DFT results

MgO, (110) surface, 22.5 Å slab; WC (remark: doubtful: it includes the strain energy of another functional's geometry); surface energy 2.28 J/m² [measured: MgO (Fm-3m): mean surface energy 1.2 J/m² (298 K)]
MoTiN₂ (P6₃/mmc), (112̄0) surface, 5.7 Å slab; PBE; surface energy 2.18 J/m²